Relaxed structures from a DFT study of these cases:
- a layer of atomic O on the Si-terminated hexagonal MoSi2(10-11) surface; 5.6 O atoms/nm²
- subsurface interstitial O under the Si-terminated hexagonal MoSi2(10-11) surface
- inward diffusion of O at the Si-terminated hexagonal MoSi2(10-11) surface
- outward diffusion of O at the Si-terminated hexagonal MoSi2(10-11) surface
- the transition state for diffusion of O into the Si-terminated hexagonal MoSi2(10-11) surface

They can include metastable forms, forms that only their symmetry keeps from distorting, and reference structures, such as a clean host or a free molecule. Many lattices were held, and may come from another functional. Learned potentials proposed many of the starting structures, and made any amorphous part.

A slab (18 Mo, 4 O and 40 Si atoms), relaxed in rev-vdW-DF2 with the first 18 atoms held:
62
Lattice="8.0505 0 0 -2.6412 8.8361 0 0 0 23.8" pbc="T T F"
Si 4.406 2.539 5.5
Si 6.859 3.272 5.518
Si 3.085 6.957 5.5
Si 5.538 7.69 5.518
Si 1.932 0.578 6.096
Si 0.611 4.996 6.096
Mo 4.406 0.114 6.648
Si 6.879 0.835 6.639
Mo 3.085 4.532 6.648
Si 5.559 5.253 6.639
Mo 0.622 2.592 7.217
Mo -0.699 7.01 7.217
Si 3.085 2.107 7.795
Mo 5.548 2.862 7.786
Si 1.764 6.525 7.795
Mo 4.228 7.28 7.786
Si 0.632 0.189 8.338
Si -0.689 4.607 8.338
Si 5.499 0.48 8.899
Si 1.749 4.173 8.869
Si 4.178 4.905 8.895
Si 0.425 8.592 8.891
Si 7.302 2.181 9.501
Si 5.994 6.621 9.525
Si 2.9 6.872 10.012
Mo 1.743 1.721 10.084
Si 4.218 2.42 10.06
Mo 0.407 6.141 10.059
Mo 5.95 4.201 10.611
Mo 4.707 8.649 10.558
Mo 4.197 0.073 11.176
Si 0.373 3.677 11.205
Mo 2.84 4.465 11.185
Si -0.881 8.157 11.309
Si 4.601 6.286 11.749
Si 5.979 1.723 11.81
Si -1.107 5.767 12.294
Si 0.303 1.306 12.398
Si 2.783 2.065 12.388
Si 1.286 6.315 12.373
O 2.496 7.513 12.662
Si 4.575 3.855 12.993
Mo 7.016 3.361 13.383
Mo -2.225 7.748 13.438
Si 1.45 4.053 13.493
Si 3.47 8.459 13.746
Si 0.227 8.487 13.943
Mo 3.257 5.792 14.034
Mo 4.574 1.548 14.101
Mo 0.076 5.957 14.482
Mo 1.349 1.722 14.613
Si 5.69 5.459 14.689
Si 6.969 1.614 15.21
Si 3.139 3.451 15.201
Si 0.179 3.728 15.783
Si 5.693 3.426 15.926
Si -2.052 8.349 15.935
Si 3.277 7.126 16.093
Si 0.504 7.317 16.394
O 4.617 7.841 16.79
O 1.989 7.623 17.078
O -0.777 8.12 17.067
